Calculated properties

MACE-MPA-0 (machine-learned potential) run on Al₄PAs₃ in I4̄2m finished: GH = 38.51 GPa, Hill-averaged Young's modulus = 100.9 GPa, second-order elastic constant C11 = 121.7 GPa, second-order elastic constant C12 = 71.68 GPa, second-order elastic constant C13 = 72.21 GPa, second-order elastic constant C33 = 121.8 GPa
PBE run on Au in Im-3m finished: D(E) averaged from about 0.2 eV below to about 0.2 eV above EF = 0.283 states/eV per atom, mean Fermi speed = 14.02 10⁵ m/s
LDA run on Sr₃SO₆, two-dimensional (2D) nanosheet (remark: doubtful) finished: directionally averaged hole effective mass (harmonic mean) = 1.450 m_e
PBE run on hexagonal chromium disilicide, biaxially strained by -0.75% in the (0001) plane finished: total energy per atom referenced to zero strain = 1.970 meV atom⁻¹, mean in-plane stress (negative in compression) = -3.242 GPa
PBEsol run on MgCu₂ in Fd3̄m, -2.25% (111) biaxial strain, out-of-plane dimension fixed finished: mean distance to the closest neighbouring atom = 2.544 angstrom, d_min(Cu–first shell) = 2.399 angstrom, d_max from Cu to its first coordination shell = 2.436 angstrom
PBE run on HfTiB₂ in P2₁/m, biaxially strained by -0.5% in the (001) plane finished: d_max from B to its first coordination shell = 1.848 angstrom, out-of-plane strain ε⊥ for the (001) orientation = 0.262 %
PET-OMat-S (machine-learned potential) run on TaWC in P3m1 finished: ΔEf = -0.36 eV per atom
EAM (force field) run on WCu in R3̄m, biaxially strained by -1.5% in the (0001) plane finished: total energy per atom referenced to zero strain = 7.072 meV atom⁻¹, mean in-plane stress (negative in compression) = -5.103 GPa
r2SCAN run on TiTaAl₂ in C2/m, +1.5% strain applied along the [010] axis finished: d_max from Ta to its first coordination shell = 2.888 angstrom
PBEsol run on InSb in Immm finished: D(E) averaged from about 0.2 eV below to about 0.2 eV above EF = 0.396 states/eV per atom, mean Fermi speed = 12.30 10⁵ m/s
r2SCAN run on WIrCoAl in P4mm finished: cell volume per atom = 13.2 Å³/atom
r²SCAN+D3(BJ) run on MoRu₃ in P6₃/mmc, biaxially strained by +3% in the (0001) plane finished: D(E) averaged from about 0.2 eV below to about 0.2 eV above EF = 0.947 states/eV per atom, total energy per atom referenced to zero strain = 44.21 meV atom⁻¹, mean in-plane stress (negative in compression) = 15.57 GPa
PBE0@PBE run on SnSi₂O₆ in C2, 4 GPa finished: calculated Eg (direct) = 6.285 eV
PBEsol run on Na₂H₃CO₄F in P2₁/m, biaxially strained by +2% in the (010) plane finished: total energy per atom referenced to zero strain = 2.255 meV atom⁻¹, mean in-plane stress (negative in compression) = 1.999 GPa
PBEsol run on MnRhAsBi in P3m1 finished: calculated VBM–CBM gap = 0.00 eV
r2SCAN run on Pt2SSe3, sheet, +1.2% biaxial strain in its plane finished: calculated VBM–CBM gap = 1.47 eV